1. Cu2InScO4 in P-3m1: DFT-PBE cell volume per atom 13.8 A^3/atom
2. monoclinic Ag3 Bi1 In2 O6 in C2/m, monoclinic, (010) surface, film thickness 5.1 Å: DFT-PBEsol conduction band minimum below the vacuum level 3.76 eV